First-principles data

When HgRb2F6 in Fm-3m is calculated with r2SCAN (remark: doubtful: a missing or small moment may come from starting with too little spin, or none), the density of states within about 0.2 eV of the Fermi energy is 0.982 states/eV per atom. We ran AM05 on NiHf3N in Cmcm and found that its density of states within about 0.2 eV of the Fermi energy is 0.427 states/eV per atom. We ran rSCAN on WSi3C4 in Amm2 (-3% isotropic strain within the (001) plane) and found that its density of states within about 0.2 eV of the Fermi energy is 0.198 states/eV per atom. When La2NiZn in Amm2 (at 1.5 GPa) is calculated with OFR2, the density of states within about 0.2 eV of the Fermi energy is 0.992 states/eV per atom and the mean carrier speed at the Fermi energy is 2.414 10⁵ m/s. When CuY2Mg in P4/mmm (lattice fixed to that of MgY2Ag) is calculated with OFR2, the density of states within about 0.2 eV of the Fermi energy is 0.999 states/eV per atom and the mean carrier speed at the Fermi energy is 3.018 10⁵ m/s. We ran HSE06 on Ag4ScZr3 in I4mm and found that its density of states within about 0.2 eV of the Fermi energy is 0.510 states/eV per atom. When FeVSb in P63/mmc is calculated with r2SCAN (remark: doubtful: the cells may be in different spin or electronic states, so their differences needn't come from the stated change), the density of states within about 0.2 eV of the Fermi energy is 1.205 states/eV per atom, the spin polarization near EF is 9.93 % and the maximum local spin moment is 2.101 μ_B. We ran HSE06 on SnTa3 in P4/mmm and found that its density of states within about 0.2 eV of the Fermi energy is 0.699 states/eV per atom and its mean carrier speed at the Fermi energy is 3.629 10⁵ m/s. When InTiSc2O in P4/mmm (lattice fixed to that of Sc2TiAlO) is calculated with PBEsol, the density of states within about 0.2 eV of the Fermi energy is 0.756 states/eV per atom, the spin polarization near EF is -2.77 % and the maximum local spin moment is 0.081 μ_B. We ran r²SCAN+SOC on Y2ScZn3 in P4/mmm and found that its density of states within about 0.2 eV of the Fermi energy is 0.867 states/eV per atom. We ran HSE06 on CaPdAl6 in P4/mmm and found that its density of states within about 0.2 eV of the Fermi energy is 0.257 states/eV per atom, its modulus of rigidity (Hill average) is 38.86 GPa, its Young's modulus (Voigt–Reuss–Hill average) is 100.3 GPa, its single-crystal elastic constant C11 is 139.5 GPa, its single-crystal elastic constant C12 is 21.88 GPa and its single-crystal elastic constant C13 is 72.47 GPa. We ran HSE06 on Al4NbZr in F-43m and found that its density of states within about 0.2 eV of the Fermi energy is 0.318 states/eV per atom, its modulus of rigidity (Hill average) is 99.71 GPa, its Young's modulus (Voigt–Reuss–Hill average) is 240.4 GPa, its single-crystal elastic constant C11 is 278.5 GPa, its single-crystal elastic constant C12 is 64.77 GPa and its single-crystal elastic constant C44 is 95.20 GPa. When Sc2RuIn in P4/mmm (at 4.5 GPa) is calculated with HSE06, the density of states within about 0.2 eV of the Fermi energy is 0.226 states/eV per atom and the mean carrier speed at the Fermi energy is 7.587 10⁵ m/s. When PdNO2F6 in Cmmm (external pressure of 1.5 GPa) is calculated with HLE17, the density of states within about 0.2 eV of the Fermi energy is 0.467 states/eV per atom, the spin polarization near EF is -94.57 % and the maximum local spin moment is 0.310 μ_B. We ran r²SCAN+SOC on SnCdBa in Imm2 and found that its density of states within about 0.2 eV of the Fermi energy is 0.185 states/eV per atom. When NbAu2 in I4/mmm is calculated with BEEF-vdW, the density of states within about 0.2 eV of the Fermi energy is 0.801 states/eV per atom and the mean carrier speed at the Fermi energy is 3.295 10⁵ m/s. We ran MS-B86bl on InNb4GeN2 in P-6m2 and found that its density of states within about 0.2 eV of the Fermi energy is 0.460 states/eV per atom. We ran r²SCAN+D3(BJ) on Zr3N2 in R-3c and found that its density of states within about 0.2 eV of the Fermi energy is 0.415 states/eV per atom. When SrTi2C2 in I4/mmm is calculated with r2SCAN, the density of states within about 0.2 eV of the Fermi energy is 0.404 states/eV per atom. When GaZn2PdBa in Imm2 (external pressure of 2 GPa) is calculated with r²SCAN+SOC, the density of states within about 0.2 eV of the Fermi energy is 0.453 states/eV per atom. We ran r2SCAN on SnSiGe2 in P3m1 ((0001) biaxial strain, ε∥ = +3%, ε⊥ = 0) (remark: doubtful: the k-mesh, or the interpolation on it, may be too coarse) and found that its density of states within about 0.2 eV of the Fermi energy is 0.043 states/eV per atom. We ran HISS on TiWTaC3 in P3m1 and found that its density of states within about 0.2 eV of the Fermi energy is 0.248 states/eV per atom. When Al5N4As in Imm2 is calculated with PBEsol, the density of states within about 0.2 eV of the Fermi energy is 0.094 states/eV per atom. When Ni5V in P-62m is calculated with LAK, the density of states within about 0.2 eV of the Fermi energy is 1.015 states/eV per atom.